Computed values

HSE06 predicts that monoclinic InLiO3Sr (P21/m, #11) has a theoretical electronic band gap of 4.2 eV.
HSE06 gives orthorhombic Co2F7KRb2 (Imm2, #44) a theoretical electronic band gap of 5.1 eV.
r2SCAN gives orthorhombic CNbSc (Pmmn, #59) a theoretical electronic band gap of 0.0 eV.
HSE06 gives monoclinic NiSi3Zr3 (C2/m, #12) a theoretical electronic band gap of 0.0 eV.
HSE06 gives orthorhombic KLaS3Zn (Pnma, #62) a theoretical electronic band gap of 3.4 eV.
r2SCAN+U gives rhombohedral Cl6Li2NaPu (R3, #146) a theoretical electronic band gap of 2.0 eV.
HSE06 gives Na2LiUO4 (I4/mmm) a theoretical electronic band gap of 3.7 eV.
HSE06 predicts that Sr2Cu2ZrSe5 (C2/m) has a theoretical electronic band gap of 0.7 eV.
HSE06 predicts that triclinic Er2O13Te5 (P-1, #2) (remark: 4f levels left out) has a theoretical electronic band gap of 4.2 eV.
HSE06 predicts that tetragonal H6K4Mg (P4/mnc, #128) has a theoretical electronic band gap of 3.4 eV.
r2SCAN gives HfRhPtIn (F-43m) a theoretical electronic band gap of 0.0 eV.
HSE06 gives triclinic Cs2Se3Sn2 (P-1, #2) a theoretical electronic band gap of 1.8 eV.
HSE06 predicts that tetragonal BaFe2O5Sm (P4/mmm, #123) (remark: 4f levels left out) has a theoretical electronic band gap of 1.6 eV.
HSE06 predicts that monoclinic Ge3Se4Sr (Pm, #6) has a theoretical electronic band gap of 0.9 eV.
HSE06 predicts that tetragonal Cu2F7KTl2 (I4/mmm, #139) has a theoretical electronic band gap of 2.6 eV.
r2SCAN+rVV10 predicts that RbNaIn2Br6 (R3) has a theoretical electronic band gap of 1.7 eV.